Crystal & Space group & Method & Result & measured \\
\hline
Mg$_2$Ti$_5$C$_3$ (magnesium titanium carbide) & R$\bar{3}$m & r²SCAN & wavelength (dip in reflectance) 500 nm; reflectance (dip in reflectance) 37 % & - \\
intermetallic Sc$_2$IrPdAl$_4$ & Amm2 & r²SCAN & unscreened plasma energy of free electrons 4.06 eV; least unscreened plasma energy over polarisations 3.42 eV; lowest plasmon 16.22 eV; plasmonic quality −ε1/ε2 at 633 nm 0.15; sunlight absorbed by an opaque piece 42 %; daylight through a 10 nm film 29 % & - \\
intermetallic Y$_2$Cu$_3$Al$_9$ & C2/c & r²SCAN & mean Bader charge (Y) 1.38 e; mean Bader charge (Cu) -1.81 e; mean Bader charge (Al) 0.30 e & - \\
Mg$_2$CdCl$_6$ (magnesium cadmium chloride) & C2/m & HSE & computed band gap 5.64 eV & - \\
RaMnAm$_2$S$_5$ (radium manganese americium sulfide) & I4/mcm & r²SCAN & formation energy -1.88 eV/atom & - \\
CaCrAs$_2$ (calcium chromium arsenide) & R$\bar{3}$m & r²SCAN & mean interband ε2 from 800 to 2500 nm 17 & - \\
CoZnGe$_2$O$_6$ & P2$_1$/c & r2SCAN+U & distance to the next valence band of its spin 0.01 eV & - \\
La$_2$Pd$_4$GaSb$_3$ (lanthanum palladium gallium antimonide) & P$\bar{4}$m2 & HSE & computed band gap 0.00 eV & - \\
hexagonal barium difluoride & - & r2SCAN shifted to the HSE06 gap & refractive index at 589 nm (across c) 1.61; refractive index at 589 nm (along c) 1.58 & BaF2 (CaF2 structure, Fm-3m): refractive index 1.474 (at 589 nm); BaF2 (Fm-3m): refractive index 1.45 \\
Cs$_2$Te$_2$O$_5$ & Pbca & r²SCAN & mean Bader basin volume (Cs) 34.2 Å³; mean Bader basin volume (Te) 21.3 Å³; mean Bader basin volume (O) 17.5 Å³ & - \\
Pd$_{15}$Zn$_4$Sb (palladium zinc antimonide) & P4/mmm & r²SCAN & volume 14.9 Å³/atom & - \\
intermetallic CaPd$_3$Al & Cm & r²SCAN & permittivity at 633 nm (ε1) -4.8; permittivity at 633 nm (ε2) 15 & - \\
RbH$_2$SeI & Pmma & r2SCAN+rVV10 & electrons per atom (filled shells, Rb 4p) 6.0; band centre from the valence band top (filled shells, Rb 4p) -9.91 eV; electrons per atom (filled shells, H 1s) 0.7; band centre from the valence band top (filled shells, H 1s) -4.62 eV; electrons per atom (filled shells, Se 4p) 4.4; electrons per atom (filled shells, I 5p) 5.7 & - \\
trigonal GST225 & - & r2SCAN+rVV10 & permittivity at 633 nm (ε1) -5.2; permittivity at 633 nm (ε2) 52 & - \\
intermetallic ScAuGa$_2$ & Cmcm & r²SCAN & computed band gap 0.00 eV & - \\
Ca$_2$PtCu$_3$Ge$_4$ (calcium platinum copper germanide) & P$\bar{4}$m2 & r²SCAN & absorption of a small sphere in water (400 to 700 nm) 28 μm²/μm³; absorption of a small sphere in water (700 to 1350 nm) 4.2 μm²/μm³ & - \\